ωB97M-V/SMD//B3LYP-D4 run on F⁻-induced Si–Si bond scission in the silicon model cluster SiH₂(SiH₃)–SiH₃ in water, associative pathway, 4 additional explicit waters, etchant concentration 1 mol/L (remark: this method missed its lab check) finished: ΔE‡_elec(gas) contribution to ΔG‡ (25 °C) = -3.2 kJ/mol, continuum solvation contribution to ΔG‡ at 25 °C = 58.4 kJ/mol, zero-point vibrational energy (ZPVE) contribution to the Gibbs energy of activation at 25 °C = -5.9 kJ/mol, thermal enthalpy component of the free energy barrier at 25 °C = -1.6 kJ/mol, -TΔS term in the Gibbs free energy barrier at 25 °C = 55.1 kJ/mol